Simulation summary

bare W(100), one impact of a neutral 25 eV He atom, incident along the normal, on a line that passes 1.41 Å from W at the top and 1.74 Å from W at the top, slab at 0 K
functional: r²SCAN molecular dynamics
remark: not checked against measurements; one trajectory, not a mean
outgoing kinetic energy of the scattered helium projectile: 20.28 eV
E_out/Ein for reflected He: 81.1 %
He reflection angle (from the surface normal): 41 degrees
He scattering angle on reflection (0 = undeflected): 139 degrees

clean (-111) surface of monoclinic HfO2, one impact of a neutral 25 eV He atom, incident along the normal, aimed at a point 0.1 Å from the highest Hf atom, on a line that passes 1.69 Å from O at the top and 0.10 Å from Hf 0.9 Å below the top, slab at 0 K
functional: r²SCAN molecular dynamics
remark: not checked against measurements; one trajectory, not a mean
outgoing kinetic energy of the scattered helium projectile: 22.97 eV
E_out/Ein for reflected He: 91.9 %
He reflection angle (from the surface normal): 11 degrees
He scattering angle on reflection (0 = undeflected): 169 degrees